When LiHgI3 (Cmc21) is calculated with HSE06+D3, the highest vibration at Γ, without the longitudinal shift, in HSE06 is 239 cm⁻¹, the scattering efficiency of the strongest Raman line above 50 cm⁻¹ in HSE06 is 1614.5 10⁻⁹ per cm and steradian, the share of the strongest Raman line in the spectrum's area, in HSE06 is 48 %, the scattering efficiency of all the Raman lines above 50 cm⁻¹, longitudinal ones aside, in HSE06 is 3379.7 10⁻⁹ per cm and steradian and the frequency of the strongest Raman line in HSE06 is 121 cm⁻¹.